compound  system  functional  remark  energy of the transition state less that on the clean surface, both relative to the gas [eV]
reaction MoH2Cp2* → MoHCp2* + H* on Si-terminated tetragonal MoSi2(112) precovered with 4.8 I per nm²  supercell area of 1.65 nm²  RPBE//rev-vdW-DF2  the surface itself rearranges; the layer rearranges into a higher form than its reference, and a lower one may exist; the clean surface was searched harder than the layer  2.19
dissociative step O2* → 2 O* on the Ir(211) slab precovered to 1.6 hfac nm⁻²  1.82 nm² cell, hfac: hexafluoroacetylacetonate  r2SCAN+rVV10//rev-vdW-DF2  the same calculation in rev-vdW-DF2 missed its lab check on clean surfaces' barriers; the clean surface's value is doubtful; the clean surface's cell may differ in width  -0.26